{"compound": "InGaZnO4", "space_group": "R3m", "system": "Sr substituting for In, 1 in 4", "method": "HSE06", "theoretical maximum bandgap in the neighbourhood of the Fermi energy [eV]": 2.725, "theoretical E_gap (HOMO-LUMO) [eV]": 0.000, "total spin magnetic moment of the cell [μB]": 1, "maximum site-projected spin moment [μB]": 0.087, "measured": "undoped InGaZnO4 (phase not stated): band gap = 3.4 eV"}
{"compound": "tetragonal CaNiN (calcium nickel nitride)", "space_group": "P4₂/mmc", "system": "B_N, 1-in-8 replacement", "method": "LDA", "remark": "doubtful: it includes the strain energy of another functional's geometry", "ΔE_sub [eV]": 3.3}